BaHfP2 [P4/nmm]; GGA-PBEsol; theoretical band-gap energy 0.00 eV
Mo3Sb [Pm-3n], +2% biaxial strain in the (001) plane; GGA-PBEsol; theoretical band-gap energy 0.00 eV
PuB12 [Fm-3m], +2% uniaxial strain along [001]; LDA; theoretical band-gap energy 0.00 eV
Cs4CuAgAs2 [C2/m]; B3PW91; theoretical band-gap energy 2.10 eV
HfAuZn4 [P6/mmm]; HSE06; theoretical band-gap energy 0.00 eV
GeH3F [P21/c]; HSE06+D3; theoretical band-gap energy 7.08 eV
Co2BiO6 [P-31m]; HSE06; theoretical band-gap energy 0.00 eV
Cd2ZnS2Te [P3m1], +1.5% axial strain along [1-100] at fixed cross-section; HSE06; theoretical band-gap energy 0.53 eV
C7H8N4S [P21]; HSE06+D3; theoretical band-gap energy 3.68 eV
AgAl2S4 [P-42m], biaxially strained by +1.5% in the (001) plane; N12; theoretical band-gap energy 0.00 eV
L12 Pt3Ag [Pm-3m], +2.25% axial strain along [111] at fixed cross-section; WC; theoretical band-gap energy 0.00 eV
FeSe2 (iron diselenide) [C2/m]; PBEsol+DMFT; theoretical band-gap energy 0.00 eV; vs experiment: FeSe2 (orthorhombic, Pnnm): band gap 1.0 eV